K$_{2}$CdAsH (space group P2$_{1}$/m), In replacing Cd, 1 in 8 | DFT (PBEsol) | substitution energy: 0.72 eV
ordered Mg$_{3}$Ga$_{0.5}$Al$_{0.5}$ (space group P4/mmm), Ge replacing Al, 1 in 4 | r2SCAN+SOC | substitution energy: -0.41 eV
Cd2SnO4 (space group Pbam), Be substituting for Sn, 1 in 4 | r2SCAN meta-GGA | substitution energy: 3.53 eV
wurtzite ZnO (space group P63mc), Se substituting for Zn, 1 in 18 | BEEF-vdW | substitution energy: 4.46 eV
Ca6Si2O (space group P21/c), Hf substituting for Ca (site 1 of 3), 1 in 24 | TM (remark: doubtful: it includes the strain energy of another functional's geometry) | substitution energy: 1.81 eV
Cd$_{3}$Zn$_{2}$SeTe$_{4}$ (space group F222), Br replacing Te (next to 2 Cd and 2 Zn), 1 in 12 | HSE06 hybrid DFT (remark: doubtful: it includes the strain energy of another functional's geometry) | substitution energy: 1.04 eV
tetragonal Cu$_{2}$CdGeSe$_{4}$, N replacing Se, 1 in 16 | r2SCAN meta-GGA | substitution energy: 2.11 eV
VSn$_{4}$S$_{3}$Se$_{7}$ (space group P3m1), Bi replacing Sn (site 2 of 4), 1 in 12 | PET-OMat-S (machine-learned potential) (remark: doubtful: it includes the strain energy of another functional's geometry) | substitution energy: 0.91 eV
CaV$_{3}$Sb$_{4}$ (space group Fmmm), Sn replacing Sb (6-fold site), 1 in 16 | DFT-LDA (remark: doubtful: it includes the strain energy of another functional's geometry) | substitution energy: -0.10 eV
alpha-PbO2-type SnO$_{2}$ (space group Pbcn), Li replacing Sn, 1 in 16 | DFT-LDA (remark: doubtful: it includes the strain energy of another functional's geometry) | substitution energy: 7.21 eV
Ca$_{4}$Ir (space group I4$_{1}$/amd), Ru replacing Ir, 1 in 6 | DFT (PBEsol) | substitution energy: 1.55 eV
Co$_{2}$Al$_{5}$ (space group P6$_{3}$/mmc), Mo replacing Al (next to 6 Al and 6 Co), 1 in 20 | WC (remark: doubtful: it includes the strain energy of another functional's geometry) | substitution energy: 1.49 eV